DFT results

When MgBe2Al(PO4)3 (C2) is calculated with DFT-HSE06, the volume per atom is 12 Å^3/atom.

We ran r2SCAN+rVV10 on monoclinic CoO(OH)·H₂O (Cm, no. 8) and found that its volume per atom is 7 Å^3/atom.

We ran DFT-r2SCAN on orthorhombic RuZnGe (Fdd2, no. 43) and found that its volume per atom is 14 Å^3/atom.

We ran r2SCAN+rVV10 on triclinic Be₂ReO₅F (P1̄, no. 2) and found that its volume per atom is 12 Å^3/atom.

We ran r2SCAN+rVV10 on Lu3TaNb2O12 (P1) (no spin) and found that its volume per atom is 12 Å^3/atom.

When hexagonal La₂Mn₂I (P6₃/mmc, no. 194) is calculated with DFT-PBE, the volume per atom is 27 Å^3/atom.

We ran r2SCAN+U on monoclinic Mn₂VO₅ (Cc, no. 9) and found that its volume per atom is 10 Å^3/atom.

We ran DFT-r2SCAN on Heusler LuPd₂In and found that its volume per atom is 18 Å^3/atom.